Computed values

r2SCAN+rVV10 run on La₆P₂NSe₃ in C2/m, #12 finished: spectral width of the indefinite-permittivity range = 0.00 eV, interband ε2 averaged over 800–2500 nm = 5.9
DFT-r2SCAN run on Mg₂HfZr₃N₆ in C2/m, #12 finished: spectral width of the indefinite-permittivity range = 0.00 eV, interband ε2 averaged over 800–2500 nm = 2.1